Calculated properties

Within r²SCAN, monoclinic Eu2H3S3Cl (space group Pm, #6) is found to have a net magnetization of 1.56 μB/atom.
Measurements on Ca2SiO4 (Pnma) find a density of 2.97 g/cm³ (γ (shannonite)). Within r²SCAN, gamma-C2S (space group Pnma, #62) is found to have a ρ of 2.98 g/cm³, an energy above the convex hull of competing phases of -24 meV atom⁻¹ and a crystal binding energy relative to isolated atoms of 6.21 eV per atom.
Within r²SCAN, tetragonal VCrRh6 intermetallic (space group P4/mmm, #123) is found to have a net magnetization of 0.22 μB/atom.
trigonal Sc3Fe8Al intermetallic (space group P3m1, #156) was studied in r²SCAN, where its net magnetization equals 0.00 μB/atom.